Within r2SCAN meta-GGA, DyMnNi4 (space group #216) (remark: 4f moments left out) is found to have a net moment of 0.94 μB per atom.